DFT results

formula, case, theory, remark, result
amorphous HfO2 with 6.7 OH/nm², "reaction MoO2Cl2 → MoO2Cl* + Cl* at a full inhibitor layer of acetylacetone (enol) (bound by Hacac + OH* → C5H7O2* + H2O; 3.3 per nm²), less one molecule per cell,, A = 1.19 nm² per cell", rev-vdW-DF2//r2SCAN+rVV10, "not checked against measurements; from a constrained structure, not a true saddle; one patch of a glass that a learned potential made; the top may be a constrained point on the way into the layer", "E_TS relative to the separated reactants 0.35 eV; TS energy on the inhibited surface relative to that on the uninhibited surface, each at its best site 1.69 eV"
pristine Ru(0001), "reaction Ru(dmbd)(CO)3 → C9H9O3Ru* + H* (by C-H scission; Ru(dmbd)(CO)3 = tricarbonyl(2,3-dimethylbutadiene)ruthenium) at a full inhibitor layer of butylphosphonic acid (bound by BuPO3H2 → PC4H10O3* + ½ H2; 5.7 per nm²), less one molecule per cell,, A = 1.57 nm² per cell", rev-vdW-DF2//r2SCAN+rVV10, "not checked against measurements; from a constrained structure, not a true saddle; the reference layer relaxed to a lower form", "E_TS relative to the separated reactants 3.68 eV; surface reaction barrier starting from the adsorbed state 4.03 eV; TS energy on the inhibited surface relative to that on the uninhibited surface, each at its best site 6.86 eV"
amorphous Al2O3 with 7.2 OH/nm², "reaction [C5H9O2]* + Mo(CO)6 → [C5H9O2]Mo(CO)5* + CO at a full inhibitor layer of pivalic acid (bound by tBuCOOH + OH* → C5H9O2* + H2O; 3.6 per nm²), less one molecule per cell,, A = 1.11 nm² per cell", ωB97M-V//r2SCAN+rVV10, not checked against measurements; one patch of a glass that a learned potential made; the slab has a lower form, "E_TS relative to the separated reactants 0.92 eV; surface reaction barrier starting from the adsorbed state 1.49 eV; reaction energy from the separated reactants to the adsorbed products 0.47 eV; overall reaction energy, separated reactants to separated products 0.82 eV"
amorphous InGaZnO4 with 6.9 OH/nm², "reaction O-H* + HfCl4 → O-HfCl3* + HCl (first ligand exchange), A = 1.16 nm² per surface cell", rev-vdW-DF2//r2SCAN+rVV10, r2SCAN+rVV10 missed its lab check on barriers; one patch of a glass that a learned potential made, "E_TS relative to separated reactants -1.27 eV; E_b,rev referenced to the adsorbed products 0.26 eV"
pristine Mo(110), "reaction MoOCl4 → MoOCl3* + Cl* at a full inhibitor layer of acetylacetone (enol) (bound by Hacac → C5H7O2* + ½ H2; 3.3 per nm²), A = 1.54 nm² per cell", r2SCAN+rVV10, not checked against measurements; an unconfirmed saddle, E_TS relative to the separated reactants -1.04 eV
clean TiN (100) facet, "reaction [C5H9O2]* + MoO2Cl2 → Cl* + [C5H9O2]MoO2Cl* at a full inhibitor layer of pivalic acid (bound by tBuCOOH → C5H9O2* + ½ H2; 3.9 per nm²), less one molecule per cell,, A = 1.78 nm² per cell", optB88-vdW//r2SCAN+rVV10, not checked against measurements; a higher saddle may lie on the way; an unconfirmed saddle; other bonds change too, E_TS relative to the separated reactants 1.39 eV
pristine Cu(111), "reaction [C5H7O2]* + Ru(dmbd)(CO)3 → [C5H7O2]Ru(dmbd)(CO)2* + CO (Ru(dmbd)(CO)3 = tricarbonyl(2,3-dimethylbutadiene)ruthenium) at a full inhibitor layer of acetylacetone (enol) (bound by Hacac → C5H7O2* + ½ H2; 2.7 per nm²), A = 1.48 nm² per cell", optB88-vdW//r2SCAN+rVV10, not checked against measurements, "E_TS relative to the separated reactants 1.21 eV; surface reaction barrier starting from the adsorbed state 1.88 eV; reaction energy from the separated reactants to the adsorbed products 1.04 eV; overall reaction energy, separated reactants to separated products 1.25 eV"
a-Si3N4 surface bearing 4.3 NH2 groups and 4.3 NH groups per nm², "reaction N-H* + MoO2Cl2 → N-MoO2Cl* + HCl at a full inhibitor layer of 1,2-ethanedithiol (bound by ethanedithiol + NH2* → C2H5S2* + NH3; 3.4 per nm²), A = 1.16 nm² per cell", optB88-vdW//r2SCAN+rVV10, not checked against measurements; its edge-sharing tetrahedra may be unusually reactive; one patch of a glass that a learned potential made; the reference layer relaxed to a lower form; the slab has a lower form, "E_TS relative to the separated reactants 0.62 eV; surface reaction barrier starting from the adsorbed state 1.32 eV; reaction energy from the separated reactants to the adsorbed products 0.26 eV; overall reaction energy, separated reactants to separated products 0.34 eV"
amorphous SiO2 with 4.1 OH/nm², "reaction O-H* + Hf(NMe2)4 → O-Hf(NMe2)3* + HNMe2 (Hf(NMe2)4 = tetrakis(dimethylamido)hafnium) at a full inhibitor layer of butylphosphonic acid (bound by BuPO3H2 + OH* → PC4H10O3* + H2O; 3.4 per nm²), A = 1.45 nm² per cell", rev-vdW-DF2//r2SCAN+rVV10, "not checked against measurements; from a constrained structure, not a true saddle; one patch of a glass that a learned potential made; the slab has a lower form", E_TS relative to the separated reactants 4.22 eV; surface reaction barrier starting from the adsorbed state 4.93 eV
pristine W(110), "reaction HfI4 → HfI3* + I* at a full inhibitor layer of trimethoxy(propyl)silane (bound by Si(nPr)(OMe)3 → SiC5H13O2* + CH2O* + ½ H2; 2.0 per nm²), less one molecule per cell,, A = 1.48 nm² per cell", r2SCAN+rVV10, not checked against measurements; the reference layer relaxed to a lower form, "E_TS relative to the separated reactants -4.29 eV; surface reaction barrier starting from the adsorbed state 0.35 eV; TS energy on the inhibited surface relative to that on the uninhibited surface, each at its best site 0.91 eV; reaction energy from the separated reactants to the adsorbed products -4.29 eV"
"model native oxide of Mo: a-MoO3, 4.1 OH nm⁻²", "reaction [C2H3O2]* + Ru(tmm)(CO)3 → [C2H3O2]Ru(tmm)(CO)2* + CO (Ru(tmm)(CO)3 = tricarbonyl(trimethylenemethane)ruthenium) at a full inhibitor layer of acetic acid (bound by AcOH + OH* → C2H3O2* + H2O; 4.1 per nm²), less one molecule per cell,, A = 1.46 nm² per cell", r2SCAN+rVV10, not checked against measurements; a structure isn't fully relaxed; an unconfirmed saddle; one patch of a glass that a learned potential made; the reference layer relaxed to a lower form, E_TS relative to the separated reactants 1.23 eV; surface reaction barrier starting from the adsorbed state 1.81 eV